{"compound": "splitting of the silicon model compound SiF3-SiH(SiH3)2 at the Si-Si bond by the F⁻ anion in water", "system": "plus 3 explicit H2O, etchant conc. 1 M, proceeding associatively", "method": "ωB97M-V/SMD//B3LYP-D4", "remark": "this method missed its lab check; the change with temperature is unreliable", "maximum Gibbs energy rise from the reactants or any minimum to a later transition state at 80 °C [kJ mol⁻¹]": 55.5, "log10(k_Eyring/s⁻¹) per bond at 80 °C with 1 mol/L etchant": 4.7}
{"compound": "alpha-Al2O3", "space_group": "R-3c", "system": "Ca on Al's site next to Y on Al's site, charge -1", "method": "DFT-r2SCAN", "remark": "such values missed their lab check", "initial-state chemical shift of the oxygen 1s binding energy for one atom 1.2 Å from the centre of the defect, referenced to the perfect lattice [eV]": -1.30, "initial-state chemical shift of the oxygen 1s binding energy for one atom 2.0 Å from the centre of the defect, referenced to the perfect lattice [eV]": -0.85, "initial-state chemical shift of the oxygen 1s binding energy for one atom 2.1 Å from the centre of the defect, referenced to the perfect lattice [eV]": -0.79, "initial-state chemical shift of the oxygen 1s binding energy for one atom 2.6 Å from the centre of the defect, referenced to the perfect lattice [eV]": -0.66, "average initial-state O 1s core-level shift (CLS, binding-energy scale) from pristine bulk for 2 atoms in the shell 2.9 Å from the defect center, lower in value of the shell's 2 environments [eV]": -1.17, "initial-state ΔEB(O 1s) w.r.t. perfect crystal (one atom at r = 2.9 Å from defect center, higher-valued of 2 site types at this r) [eV]": -0.72}
{"compound": "orthorhombic antimony(III) selenide", "space_group": "Pnma", "system": "Ti_i", "method": "r2SCAN+rVV10 with HSE06 band edges", "remark": "a lower state may be missing; less sure for a partly filled d or f shell", "(2+/0) charge transition level above the VBM [eV]": 1.02, "(2+/0) charge transition level below the CBM [eV]": 0.39, "(0/−) charge transition level above the VBM [eV]": 1.04, "(0/−) charge transition level below the CBM [eV]": 0.37}
{"compound": "α-quartz silicon dioxide", "space_group": "P3221", "system": "Os_Si, charge +2, spin 1, about C2 symmetry, nucleus: Os with 4 O at 1.77 to 1.78 Å, part of the defect and with the most spin", "method": "PBEsol on HSE06 geometries", "remark": "transition-metal guests' couplings missed their lab check; the ground state is unsure; much of the isotropic part may be the PAW potential's error; the PAW potential made test molecules' isotropic parts too large; the orbital term is left out, and may be large; the isotropic part lacks core polarization", "isotropic hyperfine parameter a of ¹⁸⁹Os [MHz]": -204}
{"compound": "gas-phase reaction Ru(C2H5)Cp(CO)2 + SiF(OH)(OSiH3)2 → Ru(OSiF(OSiH3)2)Cp(CO)2 + C2H6", "system": "second reactant: a molecular model of a silanol beside a fluoride; surface modeled: silica", "method": "transition-state theory with Eckart tunneling on r2SCAN-D4//ωB97X-D3(BJ)", "remark": "not checked against measurements; one step's saddle wasn't found in DFT", "log₁₀ of the rate coefficient in cm³ molecule⁻¹ s⁻¹ at 100 °C in the high-pressure limit": -33.2, "log₁₀ of the rate coefficient in cm³ molecule⁻¹ s⁻¹ at 200 °C in the high-pressure limit": -29.8, "log₁₀ of the rate coefficient in cm³ molecule⁻¹ s⁻¹ at 300 °C in the high-pressure limit": -27.6, "log₁₀ of the rate coefficient in cm³ molecule⁻¹ s⁻¹ at 400 °C in the high-pressure limit": -26.0}
{"compound": "palladium monosilicide", "space_group": "Pnma", "system": "freestanding NW (wire axis ∥ [001], D = 0.61 nm), Pd6Si6 per period, 12 atoms in total", "method": "DFT-r2SCAN", "fraction of bulk bonds broken in the ideal cut (bond cutoff 2.93 Å) [%]": 41, "fraction of atoms with CN < CN_bulk in the ideal bulk-truncated structure [%]": 92}
{"compound": "β-trisilicon tetranitride", "system": "Al_Si-Si_N, charge +1, spin 1/2, on the N site with 3 Si at a mean 1.73 Å, about C1 symmetry, nucleus: N with 2 Si at 1.68 to 1.71 Å and 1 Al at 1.79 Å, 2.67 Å from the atom with the most spin", "method": "PBEsol on HSE06 geometries", "remark": "this charge is never the stable one", "isotropic part of the nitrogen-14 hyperfine tensor [MHz]": 22.4, "dipolar hyperfine coupling T of ¹⁴N (A∥ = A_iso + 2T) [MHz]": 4.89, "net spin within the atom's Voronoi cell [electrons]": 0.098}
{"compound": "amorphous In-Ga-O with In:Ga = 1:5", "system": "O atom (bonded to 3 Ga; 3.23 Å from the defect) at interstitial H (charge -1; as a hydroxyl; nearest metals In at 2.5 Å, Ga at 2.6 Å, Ga at 2.6 Å, In at 3.0 Å and Ga at 3.2 Å)", "method": "LAK on r2SCAN geometries", "remark": "such values missed their lab check; a learned potential made the glass; metals trap two of the electrons, and in HSE06 such forms are almost never as stable as charge +1", "¹⁷O quadrupole coupling C_Q (eQV_zz/h) [MHz]": 5.32}